{"compound": "Sc(acac)3(s)", "system": "molecular crystal, space group Pbca, 8 formula units per primitive cell, hypothetical packing copied from the V analogue", "method": "rev-vdW-DF2", "mean bond length ⟨d(Sc–O)⟩ [angstrom]": 2.102, "shortest non-bonded O...H distance between molecules [angstrom]": 2.33, "intermolecular d_min(C···C) [angstrom]": 3.30, "shortest non-bonded C...H distance between molecules [angstrom]": 2.81, "shortest non-bonded Sc...C distance between molecules [angstrom]": 4.15}
{"compound": "solid Sc(C5H7O3)3 (C5H7O3 has SMILES COC(=O)C=C(C)[O-])", "system": "molecular crystal, space group P-1, 2 formula units per primitive cell, hypothetical packing copied from the Al analogue", "method": "rev-vdW-DF2", "mean bond length ⟨d(Sc–O)⟩ [angstrom]": 2.097, "shortest non-bonded O...H distance between molecules [angstrom]": 2.45, "shortest non-bonded C...H distance between molecules [angstrom]": 2.77, "intermolecular d_min(H···H) [angstrom]": 2.25, "shortest non-bonded Sc...C distance between molecules [angstrom]": 4.32}